Simulation summary

Formula, Space group, Case, Theory, Result
In2SeS, -, sheet, PBE+D3(BJ), a-axis lattice constant 3.944 Å; mean nearest-neighbour (NN) spacing 2.597 Å; height difference Δz between the highest and lowest atoms 5.287 Å
SnGeSe4, I-4, -, PBE, a-axis lattice constant 6.191 Å; c-axis length 10.03 Å; crystallographic density Dx 4.383 g/cm^3; mean nearest-neighbour (NN) spacing 2.426 Å; average distance between Ge and its 4 nearest neighbours 2.394 Å